crystal	symmetry	system	functional	remark	result
rutile TiO2 with 2 Ti replaced by Ga and 1 oxygen vacancy in a supercell of 8 formula units	-	lowest arrangement found, (101) film clamped to the lattice of SnO2, space group P1	PBEsol	not checked against measurements; for one orientation of the dopants	strain energy with respect to the stress-free structure 98.8 meV per formula unit; mean in-plane stress σ_∥ (tension positive) 9.7 GPa; basal-parameter misfit strain imposed on the film plane (+ tensile, − compressive) 3.81 %; strain applied to the film plane via the c lattice parameter (tension positive) 8.21 %
Si(110), with one H on each top Si atom	-	band of the Si-H stretch of SiH bonded to three Si (one mode per cell) at the reacting site before the step Si-H* + HfCl4 → Si-HfCl3* + HCl, 1.3 nm² cell	r2SCAN+rVV10	-	average length of the stretching bonds 1.495 angstrom; bond-projected interatomic force constant in Cartesian coordinates 15.8 eV/Å²
oxygen vacancy in amorphous mixed In–Zn oxide, metal ratio In:Zn = 1:1	-	162-atom sample no. 7	r2SCAN	a learned potential made the glass; not checked against measurements; corrected for the glass's own relaxation	effective long-range hopping barrier with the deepest site as energy zero, charge +2 1.30 eV
aqueous cleavage of the Si-Si bond of SiH2(OH)-SiH2PH2 (a cluster model of phosphorus-doped silicon) by HF2⁻	-	3 further explicit waters, etchant at 1 mol/L, an alternative to the lowest path found, associative path	PBE0-D3(BJ)/SMD//B3LYP-D4	this method missed its lab check	ΔG‡ at 25 °C (maximum rise in G from the reactants or any prior minimum) 74.8 kJ/mol
Ir(CH2CHCH2)3 on CH3C-precovered Ir(111) (3.7 CH3C/nm²)	-	1.61 nm² cell	r2SCAN+rVV10//rev-vdW-DF2	the same calculation in rev-vdW-DF2 missed its lab check on clean surfaces; it binds differently on the clean surface	ΔΔE_ads vs. clean surface (positive = weaker binding) 0.69 eV
5-layer stack of WS2 in AbA BcB CaC BcB AbA stacking	-	sites lettered from the bottom, anions in capitals	r2SCAN+rVV10	not checked against measurements	interlayer binding energy per interface 22.32 meV/Å^2
the gas-phase ion-pair formation e⁻ + Ru(allyl)I(CO)3 → Ru(allyl)(CO)3⁺ + I⁻ + e⁻	-	-	PBE0-D3(BJ)//ωB97X-D3(BJ)	not checked against measurements	reaction threshold energy from thermochemistry at 0 K 6.27 eV
V_O + Cl near the interface of a-SiO2 on a-InGaZnO4 (model 2)	-	1.7 Å into the amorphous SiO2 from interface 1	HSE06	one site in one model	total spin magnetisation in charge state +1 0.00 μB; Cl–Si bond length, the shortest bond of the Cl atom, in charge state +1 2.114 angstrom; IAO charge of the Cl atom, charge state +1 -0.13 e
perovskite SrTiO3 with 1 Ba for Sr in 4 formula units	-	(001) film clamped to the lattice of SrMoO3, space group Pmm2	r2SCAN+rVV10	not checked against measurements; for one orientation of the dopants	calculated E_gap 2.44 eV
amorphous SiO2 film surface with an areal OH density of 4.1/nm²	-	reaction O-H* + HfCp(NMe2)3 → O-Hf(C5H5)(NMe2)2* + HNMe2 (HfCp(NMe2)3 = (cyclopentadienyl)tris(dimethylamido)hafnium) at a full inhibitor layer of butylphosphonic acid (bound by BuPO3H2 + OH* → PC4H10O3* + H2O; 3.4 per nm²), 1.45 nm² cell, gas at 10 Pa	transition-state theory on rev-vdW-DF2//r2SCAN+rVV10	not checked against measurements; from a constrained structure, not a true saddle; one patch of a glass that a learned potential made; the separated products may be too high; the slab has a lower form; the true top may be higher; with estimated vibrations	log10(r_net / s⁻¹) per site at 150 °C, competing reactions neglected -31.1; log10(r_net / s⁻¹) per site at 250 °C, competing reactions neglected -26.1; log10(r_net / s⁻¹) per site at 350 °C, competing reactions neglected -22.7
substitutional S on one Al site 5.3 Å below the Al-terminated Al3Ta(110) surface	-	-	BEEF-vdW on rescaled rev-vdW-DF2 geometries	the same calculation in rev-vdW-DF2 missed its lab check on pure metals	S_Al defect formation energy with chemical potentials from gas-phase H2S minus H2 for S and the elemental solid for Al 1.86 eV
a-InGaZnO (In:Ga:Zn = 1:3:6)	-	Zn atom (bonded to 4 O; 3.17 Å from the defect) at interstitial H (charge -1; as H on metal; nearest metals Zn at 1.6 Å, Zn at 1.6 Å, In at 2.7 Å, Zn at 3.1 Å and Zn at 3.2 Å)	HSE06 on r2SCAN geometries	such values missed their lab check; a learned potential made the glass; usually not the lowest form at this charge; includes a lasting rearrangement of the glass	⁶⁷Zn C_Q 19.5 MHz
the reaction Mo(OH)Cl4* + H* → MoCl4* + H2O* on Mo(321)	-	-	r2SCAN+rVV10//rev-vdW-DF2	the same calculation in rev-vdW-DF2 missed its lab check; only an estimate, as no saddle converged; the top lies below the separated reactants or products	activation energy relative to the separately adsorbed reactants 0.57 eV
ligand redistribution ZnCl2(g) + SiH2Cl2(g) → ZnHCl(g) + SiHCl3(g)	-	-	PBE0-D3(BJ)//ωB97X-D3(BJ)	not checked against measurements	reaction enthalpy ΔH_r (298 K) 16.5 kJ/mol
the gas-phase dissociative electron attachment e⁻ + InMe2(NEt2) → InMe2⁻ + NEt2	-	-	PBE0-D3(BJ)//ωB97X-D3(BJ)	not checked against measurements	reaction threshold energy from thermochemistry at 0 K 1.34 eV
surface reaction C2H2* → CHC* + H* on the Si-terminated PtSi(011) surface (axes b < a < c)	-	-	harmonic transition-state theory on RPBE//rev-vdW-DF2	-	log10 k_f(200 °C) in s⁻¹ -6.8; log10 k_f(300 °C) in s⁻¹ -3.1; log10 k_f(400 °C) in s⁻¹ -0.4; log₁₀(k_−1/s⁻¹), reverse step, per site with θ = 1 for each reacting adsorbate, T = 300 °C -0.5; log10 γ at 300 °C, γ = reaction probability per gas-surface collision -4.1
clean tungsten (110) surface	-	tetrakis(dimethylamido)hafnium adsorbed on a full inhibitor layer of trichloro(propyl)silane (bound by Si(nPr)Cl3 → SiC3H7* + 3 Cl*; 1.3 per nm²), less one molecule per cell,, 1.48 nm² cell, gas at 10 Pa	transition-state theory on optB88-vdW//r2SCAN+rVV10	not checked against measurements; the inhibitors move aside, over an unknown barrier; with estimated vibrations	log10 of the equilibrium fractional coverage of the molecular (non-dissociated) precursor state at 250 °C, ignoring its reactions 0.0
cubic zinc-blende GaN with 20.8% of the cations substituted by B	-	stress-free, one quasi-random Ga38B10N48 cell	HSE06 on r2SCAN+rVV10 geometries	not checked against measurements	VBM relative to wurtzite, aligned at the anions -0.22 eV; CBM offset from the wurtzite phase with alignment at the anions -0.12 eV
wurtzite GaN	P63mc	Fe_Ga, net spin 5 μB at charge 0 and 4 μB at charge -1	HSE06	this level is far from its measurements; such values missed their lab check	full width at half maximum of the emission band at 0 K for hole capture at charge -1 0.47 eV
pristine (10-10)-oriented slab of wurtzite-phase ZnO	-	Cl atom (in Cl2Hf; bonded to Hf, and to Zn of the surface; one of 2 alike) of the adsorbed product of the step HfCl3* → HfCl2* + Cl* (earlier: HfCl4 dissociates at its bond to Cl), coverage 0.75 per nm²	HSE06 ΔSCF on r2SCAN+rVV10 geometries	its lab check passed, but had no case like this; the product may have lower forms	Cl 2p3/2 XPS binding energy referred to the vacuum level of the surface before adsorption and calibrated to a single measured peak 204.10 eV
Mo((CH3)3CNH)((CH3)3CN)(NH3) adsorbed on Mo/N-terminated β-Mo2N(001)	-	-	rev-vdW-DF2	the program warned about an electronic state	shortest Mo(adsorbate)–Mo(surface) bond length 2.42 angstrom; minimum bond length from adsorbed-species nitrogen to surface molybdenum 2.06 angstrom; longest C–C bond in the adsorbed species 1.54 angstrom; d_max(Mo-N) within the adsorbate 2.30 angstrom; d_max(C-N) within the adsorbate 1.50 angstrom
bare Al(111)	-	C atom (in C6H18HfN3; bonded to 3 H and N; one of 6 alike) of the adsorbed product of the step Hf(NMe2)4 → Hf(NMe2)3* + NMe2*, coverage 0.91 per nm²	PBEsol ΔSCF on r2SCAN+rVV10 geometries	its lab check passed, but had no case like this; the product may have lower forms; the hole is probably overscreened in this small cell; a charge-transfer final state, so the main line may lie higher	E_B(C 1s) (E_F = 0, calibrated to one experimental line) 286.20 eV
Si32C16O48H32 model of organosilicate glass (SiCOH) in which one bridge in four is CH2	-	reaction Si-C + H2 → Si-H + H-C of one molecule with one Si-C bond, at one 1.87 Å bond picked for a low product, with the attacked Si bonded to 2 O and 2 C, and the leaving C to 2 H and 2 Si at angles of 107°, 111° and 116° to the bond	r2SCAN+rVV10	the glass is a bond-switching model	zero-point vibrational energy correction for the pre-reactive complex with respect to the separated molecule and glass 0.03 eV; ΔZPE of reaction (vs. free molecule + bare glass) 0.26 eV
OH⁻-induced B–F cleavage of the [B(OH)F2-F]⁻ anion in water	-	3 further explicit waters, etchant at 1 mol/L, dissociative path	r2SCAN-D4/SMD//B3LYP-D4	this method missed its lab check; continuum solvation is poor at so high a charge	ΔG of the reactant complex vs. separated reactants (25 °C) 26.6 kJ/mol; Gibbs energy of the first transition state relative to the separated reactants (B-F breaks, 25 °C) 75.1 kJ/mol; relative Gibbs free energy of the intermediate at 25 °C (bond broken and not replaced, separated reactants = 0) 60.7 kJ/mol; ΔG_TS2 relative to the free reactants (B-O bond forming, T = 25 °C) 76.6 kJ/mol; G(product complex) − G(separated reactants) at 25 °C -7.7 kJ/mol
amorphous In-Ga-Zn oxide (In:Ga:Zn = 1:4:1)	-	O atom (bonded to 2 Ga and 1 Zn; to 1 In, 2 Ga and 1 Zn without the defect; 3.05 Å from the defect) at interstitial H (charge -1; as a hydroxyl; nearest metals Ga at 2.6 Å, In at 2.7 Å, In at 2.8 Å, In at 2.9 Å and Zn at 2.9 Å)	HSE06 on r2SCAN geometries	such values missed their lab check; a learned potential made the glass; metals trap two of the electrons, and in HSE06 such forms are almost never as stable as charge +1; includes a lasting rearrangement of the glass	¹⁷O quadrupolar coupling constant C_Q 4.39 MHz
gas-phase dissociative electron attachment e⁻ + Pd(allyl)(NH2) → Pd(NH2) + allyl⁻	-	-	CCSD(T)//ωB97X-D3(BJ)	not checked against measurements	reaction threshold energy from thermochemistry at 0 K 2.56 eV
tetragonal TiBaO3	-	B_i, in the growth that favours it most, with chemical potentials relative to the elements of -0.6 eV for B	r2SCAN with HSE06 band edges + a hydrogenic model with r2SCAN's band mass	the perfect host is probably unstable at 0 K; a lower state may be missing; not checked against measurements	formation energy at the VBM for charge state +2 -3.37 eV; formation energy at the VBM for charge state +1 -0.07 eV; formation energy at the VBM for charge state 0 3.24 eV
gaseous SnMe3(OSiH3)	-	name: trimethyl(siloxo)tin	B2GP-PLYP-D3(BJ)//ωB97X-D3(BJ)	not checked against measurements; the ion is at best metastable	vertical detachment energy of the anion 1.65 eV
ligand redistribution TiF4(g) + SiCl4(g) → TiClF3(g) + SiCl3F(g)	-	-	ωB97M-V//ωB97X-D3(BJ)	-	κ_Eckart (highest TS, 100 °C) 1; κ_Eckart (highest TS, 200 °C) 1; κ_Eckart (highest TS, 300 °C) 1; κ_Eckart (highest TS, 400 °C) 1
shorted PbTiO3 FeCAP (P4mm phase, (001) orientation) with SrO-terminated SrRuO3(001) on both sides	-	17 cation planes thick, ending in TiO2, cubic perovskite SrRuO3 strained to fit the film, abrupt single-domain model, with Sn in place of all the outermost cations at its top interface, polarized toward the top interface	RPBE on r2SCAN+rVV10 geometries	not checked against measurements; sensitive to spin; a band edge is near the Fermi level in r2SCAN+rVV10, so carriers may spill into the film; sensitive to spin in the reference capacitor; carriers spilled into the film in r2SCAN+rVV10, so barriers and fields reflect a pinned band edge, not the interface in the reference capacitor	change in electron barrier height at the top interface relative to the stoichiometric interface -0.03 eV
a-InGaZnO4 at a low density of 4.75 g/cm³	-	O atom (bonded to 1 In, 2 Ga and 1 Zn at 1.89 to 2.34 Å), defect-free, quenched sample 8	LAK on r2SCAN geometries	such values missed their lab check; a learned potential made the glass	¹⁷O quadrupolar coupling constant C_Q 3.76 MHz
gaseous Cu(C2H4)	-	name: (ethylene)copper	ωB97M-V//ωB97X-D3(BJ)	-	E(cation//cation) − E(cation//neutral) -0.42 eV; E⁻(R_anion) − E⁻(R_neutral) for an anion made of weakly interacting fragments -0.60 eV